GdBO3 (space group C2/c), at 300 K | DFT-r2SCAN | a-axis lattice thermal conductivity of a single 100 nm grain 3.7 W/(m·K) | lattice contribution to the thermal conductivity along b within one grain of size 100 nm 3.4 W/(m·K) | lattice thermal conductivity along the c axis within a single 100 nm grain 4.1 W/(m·K)
MgCdSeS (space group P3m1) | r²SCAN+rVV10 | nearest-neighbour bond length d(Mg–S) 2.49 Å | nearest-neighbour bond length d(Cd–S) 2.54 Å | nearest-neighbour bond length d(Mg–Se) 2.57 Å